Simulation summary

crystal	system	functional	remark	result
an As dangling bond (backed by two Ga) with added SH near the interface of Al2O3 on As-terminated GaAs(001)	0.7 Å into the GaAs from interface 1, the upper As-terminated (001) face of GaAs against Al2O3	HISS	one site in one model; one charge is only metastable; a lower structure may be missing; the passivant also bonds to other atoms; the passivant doesn't stay bonded at the defect; the defect moves or rebonds away from this site; the same calculation in HSE06 missed its lab check	transition level above valence band of GaAs (+2/0) -0.21 eV
gaseous IO2	name: iodine dioxide	G0W0@ωB97X-D3(BJ)//ωB97X-D3(BJ)	not checked against measurements	binding energy of occupied level 13 (counted from the highest, with levels of like energy grouped) 29.7 eV; binding energy of occupied level 14 (counted from the highest, with levels of like energy grouped) 31.3 eV
Si₂H₆* → SiH₃SiH₂* + H* on Ru(0001) precovered with 11.8 F/nm²	periodic surface cell of 1.02 square nanometres	optB88-vdW//rev-vdW-DF2	the same calculation in rev-vdW-DF2 missed its lab check on clean surfaces' barriers; an adsorbed state may be short-lived; the barrier may be too high, as the path starts above the reactants' lowest state; an earlier saddle may be higher	reverse activation barrier from the separately adsorbed products 0.80 eV
MoO2(acac)2 adsorbed on Mo(321) precovered with 9.0 NH per nm²	1.67 nm² cell, acac: acetylacetonate	rev-vdW-DF2	the layer rearranges into a higher form than its reference, and a lower one may exist; the search may have missed a lower arrangement of the layer	net Bader charge on the adsorbate -2.34 e; work function change on adsorption 0.14 eV; highest harmonic wavenumber of the adsorbate 3108 cm-1
reaction Co(iPr-amd)2* + H* → Co(iPr-amd)* + HiPr-amd* on Co/Si-terminated CoSi2(110)	HiPr-amd: N,N'-diisopropylacetamidine, iPr-amd: N,N'-diisopropylacetamidinate	rev-vdW-DF2	this method puts whole depositions too far uphill	reaction energy (each species adsorbed separately) -3.00 eV
c-Si	complex of C on a lattice site and Te on a lattice site, net magnetization 1 μB (q = +1), 0 μB (q = 0)	HSE06	from an extrapolated curve; such barriers missed their lab check, and real ones can be far lower	classical capture barrier from the configuration-coordinate curves (electron capture at charge +1) 0.72 eV
the reaction Rh(CH2CHCH2)* → Rh* + CH2CHCH2* on Rh(100)	-	RPBE//rev-vdW-DF2	this method puts whole depositions too far uphill	reaction energy (each species adsorbed separately) -0.03 eV
lone Ga ad-atom on Ni(100)	-	RPBE	the same calculation in r2SCAN+rVV10 missed its lab check on metal adatoms	adsorption energy from the free atom (negative if bound) -3.263 eV
single Cu adatom on the Al(111) surface whose outermost layer is one-quarter Pb	-	PBEsol	the same calculation in r2SCAN+rVV10 missed its lab check on metal adatoms; the adatom is metastable, as it's lower once it enters or rearranges the surface; the added element's arrangement is assumed	adsorption energy from the free atom (negative if bound) -3.377 eV
O-covered Ir(111) (0.25 ML, fcc sites, 2×2)	Co atom (bonded to 3 C and N, and to 2 Ir of the surface) of intact adsorbed Co(CO)3(NO), θ = 0.98 nm⁻²	r2SCAN ΔSCF on r2SCAN+rVV10 geometries	its lab check passed, but had no case like this; partly dissociated, with a bond stretched by over 18%; its calibration, in a metal, may not carry over; at best metastable, as a reacted form is lower; less sure for a transition metal in a compound	core-level Co 2p3/2 binding energy (from the Fermi level, calibrated to one measured line) 779.47 eV
amorphous In-Ga-Zn oxide (In:Ga:Zn = 1:3:6)	In atom (with a share of the trapped electrons; neighbours O at 2.21, 2.24, 2.36 and 2.37 Å; nearest metal In at 3.07 Å; 2.1 Å from the defect) at an O vacancy holding one H (charge -1; as H on metal; the missing O was bonded to 3 In and 1 Zn; nearest metals In at 2.1 Å, Zn at 2.3 Å, In at 2.4 Å, In at 2.4 Å and In at 3.1 Å)	HSE06 ΔSCF on r2SCAN geometries	not checked against measurements; a learned potential made the glass; it may ionize in a larger cell; metals trap two of the electrons, and in HSE06 such forms are almost never as stable as charge +1; without the cell's charged background, about 0.2 eV higher per unit of positive charge	core-level In 3d binding-energy shift (relative to its element's mean in the defect-free film) -0.79 eV
amorphous Ga₂O₃ (a-Ga₂O₃)	O atom (bonded to 3 Ga at 1.88 to 1.96 Å), pristine structure from quench run 7	r2SCAN	such values missed their lab check; a learned potential made the glass	quadrupole coupling C_Q of ¹⁷O 4.43 MHz; field-gradient asymmetry η 0.86